Calculated properties

According to PBE+D3(BJ), a two-dimensional structure of rhombohedral BiSbTe<sub>3</sub> (R3m) (2L) (remark: doubtful) has an E<sub>vac</sub> − E<sub>VBM</sub> of 4.76 eV.
At the DFT (PBEsol) level, the trigonal SnO<sub>2</sub>(0001) surface (P3<sub>2</sub>21) (film 10.4 angstroms in thickness) shows an E<sub>vac</sub> − E<sub>VBM</sub> of 7.34 eV. Experimentally, SnO2 (P42/mnm) has an ionisation energy of 7.9 eV (valence band maximum relative to vacuum).
At the DFT-LDA level, a (10-11)-cut slab of LiNbO<sub>3</sub> (~9 Å thick, outermost O replaced by Se) shows an E<sub>vac</sub> − E<sub>VBM</sub> of 6.85 eV.
At the DFT (PBEsol) level, the wurtzite AlSb(11-20) surface (film 13.0 angstroms in thickness) shows an E<sub>vac</sub> − E<sub>VBM</sub> of 4.93 eV. As measured, AlSb (F-43m) has an ionisation energy of 5.2 eV.
According to DFT (PBE), a neutral Zn monovacancy (VZn) in a sheet of ZnGeCl<sub>6</sub> (32-atom simulation cell) has an E<sub>vac</sub> − E<sub>VBM</sub> of 7.69 eV.
At the r2SCAN+D4 level, the rhombohedral Mg<sub>3</sub>ZnO<sub>4</sub>(11-20) surface (R-3m) (film 7.6 angstroms in thickness) shows an E<sub>vac</sub> − E<sub>VBM</sub> of 4.83 eV.
According to HSE06@PBE, the (001) surface of tetragonal BaO2 (I4/mmm) (3.5 Å film) has an E<sub>vac</sub> − E<sub>VBM</sub> of 5.54 eV.
At the r2SCAN+rVV10 level, a (11-20)-cut slab of InGaPAs (about 8 Å thick, orientation given in the ordered crystal's axes, with nitrogen in place of the outermost arsenic) shows an E<sub>vac</sub> − E<sub>VBM</sub> of 5.40 eV.